First-principles data

Calculations on Rh on Al's site in InAlP2 (P-4m2) with r2SCAN (remark: this charge state isn't settled) yield a nearest-neighbour distance dNN of Rh (neighbour: P), charge 0 of 2.30 Å, a displacement of Rh from the lattice site in charge state 0 of 0.25 Å, a nearest-neighbour distance dNN of Rh (neighbour: P), charge -1 of 2.31 Å, a displacement of Rh from the lattice site in charge state -1 of 0.23 Å, a nearest-neighbour distance dNN of Rh (neighbour: P), charge -2 of 2.33 Å and a displacement of Rh from the lattice site in charge state -2 of 0.20 Å.